{"compound": "amorphous Co68Ta20W12", "method": "DFT-r2SCAN", "remark": "a learned potential made the glass; some cells are partly ordered", "isochoric specific heat capacity from harmonic phonons at 500 K [kJ/(kg K)]": 0.248, "isochoric specific heat capacity from harmonic phonons at 600 K [kJ/(kg K)]": 0.249}
{"compound": "amorphous Si59Na33B8 oxide", "method": "r2SCAN+rVV10", "remark": "a learned potential made the glass", "isochoric specific heat capacity from harmonic phonons at 500 K [kJ/(kg K)]": 1.02, "isochoric specific heat capacity from harmonic phonons at 600 K [kJ/(kg K)]": 1.08}
{"compound": "Cu₀.₃As₀.₁Te₀.₅₄Se₀.₀₆ glass", "method": "r2SCAN+rVV10", "remark": "a learned potential made the glass", "isochoric specific heat capacity from harmonic phonons at 500 K [kJ/(kg K)]": 0.246, "isochoric specific heat capacity from harmonic phonons at 600 K [kJ/(kg K)]": 0.247}
{"compound": "amorphous Ta50Ti29Al21 oxide", "method": "r2SCAN+rVV10", "remark": "a learned potential made the glass", "isochoric specific heat capacity from harmonic phonons at 500 K [kJ/(kg K)]": 0.472, "isochoric specific heat capacity from harmonic phonons at 600 K [kJ/(kg K)]": 0.491}
{"compound": "Si₀.₅K₀.₃B₀.₂O₁.₄₅ glass", "method": "r2SCAN+rVV10", "remark": "a learned potential made the glass; the cells have voids", "isochoric specific heat capacity from harmonic phonons at 500 K [kJ/(kg K)]": 0.956, "isochoric specific heat capacity from harmonic phonons at 600 K [kJ/(kg K)]": 1.01}
{"compound": "amorphous Si63N27C10 at 2.537 g/cm³", "method": "r2SCAN+rVV10", "remark": "a learned potential made the glass", "isochoric specific heat capacity from harmonic phonons at 100 K [kJ/(kg K)]": 0.225, "isochoric specific heat capacity from harmonic phonons at 150 K [kJ/(kg K)]": 0.391, "isochoric specific heat capacity from harmonic phonons at 200 K [kJ/(kg K)]": 0.530, "isochoric specific heat capacity from harmonic phonons at 250 K [kJ/(kg K)]": 0.641, "isochoric specific heat capacity from harmonic phonons at 300 K [kJ/(kg K)]": 0.728, "isochoric specific heat capacity from harmonic phonons at 400 K [kJ/(kg K)]": 0.847}
{"compound": "amorphous Si70Mg30 oxynitride with 31% N", "method": "r2SCAN+rVV10", "remark": "a learned potential made the glass", "isochoric specific heat capacity from harmonic phonons at 100 K [kJ/(kg K)]": 0.242, "isochoric specific heat capacity from harmonic phonons at 150 K [kJ/(kg K)]": 0.407, "isochoric specific heat capacity from harmonic phonons at 200 K [kJ/(kg K)]": 0.549, "isochoric specific heat capacity from harmonic phonons at 250 K [kJ/(kg K)]": 0.666, "isochoric specific heat capacity from harmonic phonons at 300 K [kJ/(kg K)]": 0.762, "isochoric specific heat capacity from harmonic phonons at 400 K [kJ/(kg K)]": 0.904}
{"compound": "Nb₀.₈₇Si₀.₁₃O₂.₄₃₅ glass", "method": "r2SCAN+rVV10", "remark": "a learned potential made the glass; the cells have voids", "isochoric specific heat capacity from harmonic phonons at 100 K [kJ/(kg K)]": 0.206, "isochoric specific heat capacity from harmonic phonons at 150 K [kJ/(kg K)]": 0.311, "isochoric specific heat capacity from harmonic phonons at 200 K [kJ/(kg K)]": 0.392, "isochoric specific heat capacity from harmonic phonons at 250 K [kJ/(kg K)]": 0.454, "isochoric specific heat capacity from harmonic phonons at 300 K [kJ/(kg K)]": 0.501, "isochoric specific heat capacity from harmonic phonons at 400 K [kJ/(kg K)]": 0.564}
{"compound": "Al₀.₃₈Nb₀.₁₁Te₀.₅₁O₁.₈₆₅ glass", "method": "r2SCAN+rVV10", "remark": "a learned potential made the glass", "isochoric specific heat capacity from harmonic phonons at 100 K [kJ/(kg K)]": 0.191, "isochoric specific heat capacity from harmonic phonons at 150 K [kJ/(kg K)]": 0.281, "isochoric specific heat capacity from harmonic phonons at 200 K [kJ/(kg K)]": 0.353, "isochoric specific heat capacity from harmonic phonons at 250 K [kJ/(kg K)]": 0.409, "isochoric specific heat capacity from harmonic phonons at 300 K [kJ/(kg K)]": 0.452, "isochoric specific heat capacity from harmonic phonons at 400 K [kJ/(kg K)]": 0.508}
{"compound": "Ge₀.₃₅Te₀.₁₇Se₀.₄₈ glass", "method": "r2SCAN+rVV10", "remark": "a learned potential made the glass", "isochoric specific heat capacity from harmonic phonons at 100 K [kJ/(kg K)]": 0.205, "isochoric specific heat capacity from harmonic phonons at 150 K [kJ/(kg K)]": 0.244, "isochoric specific heat capacity from harmonic phonons at 200 K [kJ/(kg K)]": 0.263, "isochoric specific heat capacity from harmonic phonons at 250 K [kJ/(kg K)]": 0.273, "isochoric specific heat capacity from harmonic phonons at 300 K [kJ/(kg K)]": 0.279, "isochoric specific heat capacity from harmonic phonons at 400 K [kJ/(kg K)]": 0.285}
{"compound": "Ti₀.₈₂La₀.₁₈O₁.₉₁ glass", "method": "r2SCAN+rVV10", "remark": "a learned potential made the glass", "isochoric specific heat capacity from harmonic phonons at 100 K [kJ/(kg K)]": 0.217, "isochoric specific heat capacity from harmonic phonons at 150 K [kJ/(kg K)]": 0.343, "isochoric specific heat capacity from harmonic phonons at 200 K [kJ/(kg K)]": 0.442, "isochoric specific heat capacity from harmonic phonons at 250 K [kJ/(kg K)]": 0.516, "isochoric specific heat capacity from harmonic phonons at 300 K [kJ/(kg K)]": 0.570, "isochoric specific heat capacity from harmonic phonons at 400 K [kJ/(kg K)]": 0.640}
{"compound": "amorphous Al53Y24Hf23 oxide", "method": "r2SCAN+rVV10", "remark": "a learned potential made the glass", "isochoric specific heat capacity from harmonic phonons at 500 K [kJ/(kg K)]": 0.551, "isochoric specific heat capacity from harmonic phonons at 600 K [kJ/(kg K)]": 0.574}